Compound & Space group & Functional & Basal-plane ρλ [10⁻¹⁶ Ω m²] & ρλ along the c-axis [10⁻¹⁶ Ω m²] \\
\hline
TiAgCuW & P4mm & GGA-PBEsol & 7.495 & 18.13 \\